DFT results

DFT (r2SCAN) gives a (001)-oriented K2MgTiSi2 surface (P-4m2) an E_vac − E_VBM of 1.6 eV. DFT (r2SCAN) gives a (110)-oriented Be2Si9S20 surface (P-42m) an E_vac − E_VBM of 6.4 eV. DFT (r2SCAN) predicts that a (01-12)-oriented Ca2MgHgS4 surface (P-3m1) has an E_vac − E_VBM of 5.5 eV. r2SCAN+D4 gives a (0001)-oriented AlSi2S surface (P-3m1) an E_vac − E_VBM of 4.7 eV. DFT (r2SCAN) predicts that a (102)-oriented AgMg2AlS4 surface (I-42m) has an E_vac − E_VBM of 5.8 eV. DFT (r2SCAN) gives a (01-12)-oriented Al2Mo3O12 surface (R-3) an E_vac − E_VBM of 8.5 eV. DFT (r2SCAN) predicts that a (210)-oriented PbLa2O5 surface (Pnma) has an E_vac − E_VBM of 6.0 eV. r2SCAN+rVV10 predicts that the (110) surface of AgSn2P3 (Cmc21) has an E_vac − E_VBM of 5.1 eV. r2SCAN+rVV10 predicts that a (110)-oriented Ga2SiPo surface (I-42d) has an E_vac − E_VBM of 4.7 eV. DFT (r2SCAN) gives a (0001)-oriented T2-MgAl2C2 surface an E_vac − E_VBM of 4.0 eV. DFT (r2SCAN) gives a (100)-oriented Er2HfS5 surface (C2/m) (remark: 4f levels left out) an E_vac − E_VBM of 6.4 eV. DFT-PBEsol gives a (131)-oriented ZnZr4N6 surface (C2/m) an E_vac − E_VBM of 4.2 eV.